Task: estimate the rev-vdW-DF2 result for Al(N(CH3)2)2(EtC5H4) on an Al/Ru-terminated RuAl(110) slab (remark: an adsorbate's ring lies on the surface, and has nearly left its metal).
Answer: shortest bond from adsorbate Al to surface Ru 2.61 Å, shortest bond from adsorbate Al to surface Al 2.63 Å, shortest bond from adsorbate C to surface Ru 2.21 Å, shortest bond from adsorbate N to surface Ru 2.28 Å, longest C-C bond length within the adsorbate 1.53 Å and Al-C bond length within the adsorbate 2.05 Å